DFT results

clean Ge(001) 2×1, reaction SiHCl3(g) → SiCl3* + H* (dissociative adsorption) at neighbouring atoms of two dimers in one row (bare Ge and bare Ge), 2.56 nm² cell; transition-state theory on HSE06-D3(BJ)//r2SCAN+rVV10 (remark: r2SCAN+rVV10 missed its lab check on barriers); log10(rate/s⁻¹) per free site from the gas at 1 Torr, 300 °C 1.8; log10(rate/s⁻¹) per free site from the gas at 1 Torr, 400 °C 1.7; log10(rate/s⁻¹) per free site from the gas at 1 Torr, 500 °C 1.6; log k (base 10, s⁻¹) referenced to the adsorbed state, T = 300 °C 8.0; log k (base 10, s⁻¹) referenced to the adsorbed state, T = 400 °C 8.6; log k (base 10, s⁻¹) referenced to the adsorbed state, T = 500 °C 9.0
otherwise H-passivated Si(110) surface, reaction AsH3(g) → AsH2* + H* (dissociative adsorption; AsH2 goes to the Si atom and H to the Ge atom) at two bonded surface atoms (bare Si and bare Ge), 1.25 nm² cell; transition-state theory on r2SCAN+rVV10 (remark: this method missed its lab check on barriers); log10(rate/s⁻¹) per free site from the gas at 1 Torr, 400 °C 4.0; log10(rate/s⁻¹) per free site from the gas at 1 Torr, 600 °C 3.7; log10(rate/s⁻¹) per free site from the gas at 1 Torr, 800 °C 3.5; log10(rate/s⁻¹) per free site from the gas at 1 Torr, 1000 °C 3.4; log k (base 10, s⁻¹) referenced to the adsorbed state, T = 400 °C 9.1; log k (base 10, s⁻¹) referenced to the adsorbed state, T = 600 °C 9.9
α-cristobalite SiO2(101) at a single-silanol coverage of 4.9 groups/nm², etch step (*O)3Si(OH) + H3PO4(g) → (*O)2Si(OH)(OPO(OH)2) + *OH (H3PO4 breaking the Si-O back bond), 1.63 nm² cell; transition-state theory on HSE06-D3(BJ)//r2SCAN+rVV10 with a ωB97M-V cluster correction (remark: r2SCAN+rVV10 missed its lab check on barriers); log10(r/s⁻¹) for barrier crossing per vacant site from the gas at 1 Torr and 250 °C -1.0; log10(r/s⁻¹) for barrier crossing per vacant site from the gas at 1 Torr and 600 °C -0.8; decadic logarithm of the barrier-crossing rate constant in s⁻¹ from the adsorbed state at 25 °C -9.7; decadic logarithm of the barrier-crossing rate constant in s⁻¹ from the adsorbed state at 250 °C -0.3; decadic logarithm of the barrier-crossing rate constant in s⁻¹ from the adsorbed state at 600 °C 4.7
(110) face of silicon capped with hydrogen atoms, reaction Si3H8(g) + H* → SiH3* + Si2H6(g) (exchange with a surface group; the molecule's Si atom gives one of its own H atoms to the leaving group, and takes the surface's) at a surface Si atom, 1.25 nm² cell; transition-state theory on HSE06-D3(BJ)//r2SCAN+rVV10 (remark: not checked against measurements); log10(rate/s⁻¹) per free site from the gas at 1 Torr, 400 °C -8.7; log10(rate/s⁻¹) per free site from the gas at 1 Torr, 600 °C -6.4; log10(rate/s⁻¹) per free site from the gas at 1 Torr, 800 °C -4.9; log10(rate/s⁻¹) per free site from the gas at 1 Torr, 1000 °C -3.8; log k (base 10, s⁻¹) referenced to the adsorbed state, T = 400 °C -0.8; log k (base 10, s⁻¹) referenced to the adsorbed state, T = 600 °C 2.2
4H-SiC(0001) with H on all other sites, reaction N2(g) → N2* (addition to dangling bonds; one N atom bonds to each site) at two neighbouring top atoms (bare Si and bare Si), 0.98 nm² cell; transition-state theory on HSE06-D3(BJ)//r2SCAN+rVV10 (remark: r2SCAN+rVV10 missed its lab check on barriers; a spin crossing wasn't calculated; its electronic state is in doubt); log10(rate/s⁻¹) per free site from the gas at 1 Torr, 1100 °C 3.5; log10(rate/s⁻¹) per free site from the gas at 1 Torr, 1350 °C 3.6; log10(rate/s⁻¹) per free site from the gas at 1 Torr, 1600 °C 3.7
hydroxylated α-Al2O3(0001), with 15.3 bridging OH per nm², reaction O-H* + MoOCl4 → O-MoOCl3* + HCl (first ligand exchange), 1.37 nm² cell; transition-state theory on r2SCAN+rVV10 (remark: this method missed its lab check on barriers; a lower path may exist; the products lie above the transition state); log10(rate/s⁻¹) per free site from the gas at 1 Torr, 400 °C 4.2; log₁₀ of the first-order rate constant for crossing the barrier from an intermediate, in s⁻¹, at 100 °C 7.5; log₁₀ of the first-order rate constant for crossing the barrier from an intermediate, in s⁻¹, at 200 °C 8.7; log₁₀ of the first-order rate constant for crossing the barrier from an intermediate, in s⁻¹, at 300 °C 9.5; log₁₀ of the first-order rate constant for crossing the barrier from an intermediate, in s⁻¹, at 400 °C 10.0
clean GaN(11-20), reaction SiH4(g) → SiH3* + H* (dissociative adsorption; SiH3 goes to the N atom and H to the Ga atom) at two bonded surface atoms (bare Ga and bare N), 1.14 nm² cell; transition-state theory on RPBE//r2SCAN+rVV10 (remark: r2SCAN+rVV10 missed its lab check on barriers); log10(rate/s⁻¹) per free site from the gas at 1 Torr, 700 °C -0.8; log10(rate/s⁻¹) per free site from the gas at 1 Torr, 900 °C -0.3; log10(rate/s⁻¹) per free site from the gas at 1 Torr, 1100 °C 0.2
5-fold site of α-AlF3(01-12), ligand transfer F* + BBr3 → Br* + BFBr2, which hands Br to a top Al atom (originally bonded to 5 F), 1.92 nm² cell; transition-state theory on HSE06-D3(BJ)//r2SCAN+rVV10 (remark: r2SCAN+rVV10 missed its lab check on barriers; a lower path may exist; the products lie above the transition state); log10(rate/s⁻¹) per free site, from the gas at 1 Torr and 350 °C 3.9; common logarithm of the elementary-step rate constant in s⁻¹ at 150 °C, referenced to the adsorbed state 6.2; common logarithm of the elementary-step rate constant in s⁻¹ at 250 °C, referenced to the adsorbed state 7.5; common logarithm of the elementary-step rate constant in s⁻¹ at 350 °C, referenced to the adsorbed state 8.5